| compound | space group | case | theory | result |
|---|---|---|---|---|
| FeCrAs₂ | Pnnm, orthorhombic | j: 1.3, double counting: fixed, bands: r2scan, kelvin: 600 | r2SCAN+DMFT at 600 K with J = 1.3 eV and a fixed double counting | resistivity change with the assumed scattering rate scaled by 0.1 1 %; DMFT power factor in the paramagnetic state at 600 K 0.5 μW/(cm K²); paramagnetic-state electron thermal conductivity at 600 K from dynamical mean-field theory 8.2 W/(m·K) |
| RbMn2Se4 | P2/m | - | r2SCAN+DMFT at 600 K with a fixed double counting | resistivity change with the assumed scattering rate scaled by 0.1 7 %; DMFT power factor in the paramagnetic state at 600 K 3.8 μW/(cm K²); paramagnetic-state electron thermal conductivity at 600 K from dynamical mean-field theory 2.2 W/(m·K) |
| Fe₈V₄Tb | I4/mmm, tetragonal | - | r2SCAN+DMFT at 600 K with a fixed double counting | resistivity change with the assumed scattering rate scaled by 0.1 18 %; DMFT power factor in the paramagnetic state at 600 K 0.0 μW/(cm K²); paramagnetic-state electron thermal conductivity at 600 K from dynamical mean-field theory 14.4 W/(m·K) |
| Fe8In2Sn | C2/m | - | r2SCAN+DMFT at 600 K with a fixed double counting | resistivity change with the assumed scattering rate scaled by 0.1 2 %; DMFT power factor in the paramagnetic state at 600 K 0.0 μW/(cm K²); paramagnetic-state electron thermal conductivity at 600 K from dynamical mean-field theory 8.9 W/(m·K) |
| FeMnB₂ | Pmc2₁, orthorhombic | double counting: fixed, bands: r2scan, kelvin: 600 | r2SCAN+DMFT at 600 K with a fixed double counting | resistivity change with the assumed scattering rate scaled by 0.1 14 %; DMFT electronic thermal conductivity κ_e at 600 K 13.07 W/(m·K) |
| Mn5Ga2Si | Cmcm | double counting: fixed, bands: r2scan, kelvin: 600 | r2SCAN+DMFT at 600 K with a fixed double counting | resistivity change with the assumed scattering rate scaled by 0.1 2 %; DMFT power factor in the paramagnetic state at 600 K 0.2 μW/(cm K²); paramagnetic-state electron thermal conductivity at 600 K from dynamical mean-field theory 7.1 W/(m·K) |
| ZnFe₃ | Cmmm, orthorhombic | - | r2SCAN+DMFT at 600 K with a fixed double counting | resistivity change with the assumed scattering rate scaled by 0.1 7 %; DMFT power factor in the paramagnetic state at 600 K 0.0 μW/(cm K²); paramagnetic-state electron thermal conductivity at 600 K from dynamical mean-field theory 13.8 W/(m·K) |